* In-Zn-O in the amorphous phase (In:Zn at. ratio 1:3), Zn atom (neighbours O at 1.93, 1.96, 2.16 and 2.30 Å; H at 1.63 Å; nearest metal Zn at 2.55 Å; 1.63 Å from the defect) at interstitial H (charge -1; as H on metal; nearest metals Zn at 1.6 Å, Zn at 1.8 Å, Zn at 1.8 Å, Zn at 2.5 Å and Zn at 3.3 Å): r2SCAN (remark: such values missed their lab check; a learned potential made the glass; usually not the lowest form at this charge; the sign means little, as η is near 1) nuclear quadrupole coupling constant C_Q of ⁶⁷Zn 22.6 MHz, EFG tensor asymmetry 0.98
* amorphous InGaZnO4 with a low mass density of 5.24 g cm⁻³, Zn atom (bonded to 4 O at 1.96 to 2.08 Å), quenched sample no. 2, free of defects: HSE06 on r2SCAN geometries (remark: such values missed their lab check; a learned potential made the glass) nuclear quadrupole coupling constant C_Q of ⁶⁷Zn 26.0 MHz
* Ga-Zn-O in the amorphous phase (Ga:Zn at. ratio 1:1), Zn atom (bonded to 4 O; 3.69 Å from the defect) at an O vacancy (charge 0; the missing O was bonded to 2 Ga and 1 Zn; nearest metals Ga at 1.4 Å, Zn at 1.8 Å, Ga at 2.1 Å, Ga at 3.3 Å and Zn at 3.3 Å): r2SCAN (remark: such values missed their lab check; a learned potential made the glass) nuclear quadrupole coupling constant C_Q of ⁶⁷Zn 23.4 MHz, EFG tensor asymmetry 0.73
* amorphous indium gallium zinc oxide with an atomic ratio of In:Ga:Zn = 5:1:6, Zn atom (bonded to 4 O; 3.13 Å from the defect) at interstitial H (charge -1; as H on metal; nearest metals Zn at 1.7 Å, In at 2.0 Å, In at 2.6 Å, Zn at 3.0 Å and Ga at 3.1 Å): LAK on r2SCAN geometries (remark: such values missed their lab check; a learned potential made the glass; usually not the lowest form at this charge) nuclear quadrupole coupling constant C_Q of ⁶⁷Zn 32.2 MHz
* amorphous indium gallium zinc oxide with an atomic ratio of In:Ga:Zn = 1:3:6, Zn atom (bonded to 4 O; 2.71 Å from the defect) at interstitial H (charge -1; as a hydroxyl; nearest metals Zn at 2.4 Å, Zn at 2.4 Å, In at 2.6 Å, Zn at 2.7 Å and Zn at 2.7 Å): LAK on r2SCAN geometries (remark: such values missed their lab check; a learned potential made the glass; metals trap two of the electrons, and in HSE06 such forms are almost never as stable as charge +1) nuclear quadrupole coupling constant C_Q of ⁶⁷Zn -11.9 MHz
* amorphous indium gallium zinc oxide with an atomic ratio of In:Ga:Zn = 3:1:2, Zn atom (bonded to 4 O at 1.88 to 2.17 Å), quenched sample no. 5, free of defects: LAK on r2SCAN geometries (remark: such values missed their lab check; a learned potential made the glass) nuclear quadrupole coupling constant C_Q of ⁶⁷Zn 39.9 MHz
* amorphous indium gallium zinc oxide with an atomic ratio of In:Ga:Zn = 1:1:4, Zn atom (neighbours O at 1.85, 1.89 and 1.92 Å; nearest metal Zn at 2.77 Å; 2.44 Å from the defect) at an O vacancy (charge +2; the missing O was bonded to 1 In and 3 Zn; nearest metals Zn at 2.4 Å, Zn at 2.4 Å, Zn at 2.4 Å, In at 2.6 Å and Zn at 3.1 Å): LAK on r2SCAN geometries (remark: such values missed their lab check; a learned potential made the glass; includes a lasting rearrangement of the glass) nuclear quadrupole coupling constant C_Q of ⁶⁷Zn 55.7 MHz, EFG tensor asymmetry 0.35
* amorphous In-Zn oxide (In:Zn = 1:5), Zn atom (bonded to 4 O; 3.32 Å from the defect) at an O vacancy holding one H (charge +1; as H on metal; the missing O was bonded to 1 In and 4 Zn; nearest metals Zn at 1.8 Å, Zn at 2.2 Å, In at 2.2 Å, Zn at 2.6 Å and Zn at 2.7 Å): HSE06 on r2SCAN geometries (remark: such values missed their lab check; a learned potential made the glass) nuclear quadrupole coupling constant C_Q of ⁶⁷Zn -10.6 MHz
* amorphous indium gallium zinc oxide with an atomic ratio of In:Ga:Zn = 1:1:2, Zn atom (bonded to 5 O; 3.99 Å from the defect) at interstitial H (charge -1; as a hydroxyl; nearest metals Zn at 2.6 Å, Zn at 2.6 Å, Ga at 2.6 Å, Ga at 2.6 Å and In at 2.9 Å): r2SCAN (remark: such values missed their lab check; a learned potential made the glass; metals trap two of the electrons, and in HSE06 such forms are almost never as stable as charge +1; includes a lasting rearrangement of the glass) nuclear quadrupole coupling constant C_Q of ⁶⁷Zn 22.9 MHz, EFG tensor asymmetry 0.19
* amorphous In-Zn oxide (In:Zn = 1:1), Zn atom (bonded to 5 O at 1.91 to 2.50 Å), defect-free, quenched sample 4: r2SCAN (remark: such values missed their lab check; a learned potential made the glass) nuclear quadrupole coupling constant C_Q of ⁶⁷Zn -24.5 MHz, EFG tensor asymmetry 0.86
* amorphous indium gallium zinc oxide with an atomic ratio of In:Ga:Zn = 4:2:3, Zn atom (bonded to 5 O; 3.15 Å from the defect) at an O vacancy (charge +2; the missing O was bonded to 1 In, 1 Ga and 1 Zn; nearest metals Zn at 2.0 Å, Ga at 2.5 Å, In at 2.5 Å, Zn at 3.2 Å and Ga at 3.6 Å): HSE06 on r2SCAN geometries (remark: such values missed their lab check; a learned potential made the glass) nuclear quadrupole coupling constant C_Q of ⁶⁷Zn 7.5 MHz
* amorphous In-Ga-Zn oxide (In:Ga:Zn = 1:2:1), Zn atom (bonded to 4 O; 3.60 Å from the defect) at interstitial H (charge -1; as a hydroxyl; nearest metals Zn at 2.3 Å, Zn at 2.4 Å, Ga at 2.5 Å, In at 2.7 Å and In at 3.0 Å): LAK on r2SCAN geometries (remark: such values missed their lab check; a learned potential made the glass; metals trap two of the electrons, and in HSE06 such forms are almost never as stable as charge +1) nuclear quadrupole coupling constant C_Q of ⁶⁷Zn 22.9 MHz
* Ga-Zn-O in the amorphous phase (Ga:Zn at. ratio 2:1), Zn atom (neighbours O at 1.93, 1.94, 1.98 and 2.06 Å; nearest metal Ga at 3.06 Å; 2.32 Å from the defect) at interstitial H (charge +1; as a hydroxyl; nearest metals Zn at 2.3 Å, Ga at 2.4 Å, Zn at 2.6 Å, Zn at 2.8 Å and Ga at 3.1 Å): r2SCAN (remark: such values missed their lab check; a learned potential made the glass) nuclear quadrupole coupling constant C_Q of ⁶⁷Zn -21.3 MHz, EFG tensor asymmetry 0.86
* amorphous indium gallium zinc oxide with an atomic ratio of In:Ga:Zn = 5:1:3, Zn atom (bonded to 4 O; to 5 O without the defect; 2.50 Å from the defect) at an O vacancy (charge 0; the missing O was bonded to 2 In, 1 Ga and 1 Zn; nearest metals In at 1.6 Å, In at 2.0 Å, Zn at 2.5 Å, Ga at 2.8 Å and Zn at 3.6 Å): r2SCAN (remark: such values missed their lab check; a learned potential made the glass; the sign means little, as η is near 1) nuclear quadrupole coupling constant C_Q of ⁶⁷Zn -19.8 MHz, EFG tensor asymmetry 0.95
* amorphous indium gallium zinc oxide with an atomic ratio of In:Ga:Zn = 2:1:3, Zn atom (bonded to 4 O; to 3 O without the defect; 2.22 Å from the defect) at an O vacancy (charge +2; the missing O was bonded to 1 In and 2 Zn; nearest metals Zn at 2.2 Å, Zn at 2.3 Å, In at 2.4 Å, Zn at 3.1 Å and In at 3.1 Å): LAK on r2SCAN geometries (remark: such values missed their lab check; a learned potential made the glass; the sign means little, as η is near 1) nuclear quadrupole coupling constant C_Q of ⁶⁷Zn 27.1 MHz
* Ga-Zn-O in the amorphous phase (Ga:Zn at. ratio 1:5), Zn atom (bonded to 4 O; 3.01 Å from the defect) at interstitial H (charge +1; as a hydroxyl; nearest metals Zn at 2.3 Å, Zn at 2.4 Å, Zn at 2.5 Å, Zn at 2.7 Å and Zn at 3.0 Å): LAK on r2SCAN geometries (remark: such values missed their lab check; a learned potential made the glass) nuclear quadrupole coupling constant C_Q of ⁶⁷Zn 23.3 MHz
* amorphous In-Zn oxide (In:Zn = 1:2), Zn atom (bonded to 5 O; to 4 O without the defect; 2.53 Å from the defect) at interstitial H (charge -1; as a hydroxyl; nearest metals Zn at 2.5 Å, Zn at 2.5 Å, Zn at 2.6 Å, Zn at 2.6 Å and In at 2.7 Å): r2SCAN (remark: such values missed their lab check; a learned potential made the glass; it may ionize in a larger cell; metals trap two of the electrons, and in HSE06 such forms are almost never as stable as charge +1) nuclear quadrupole coupling constant C_Q of ⁶⁷Zn -12.4 MHz, EFG tensor asymmetry 0.45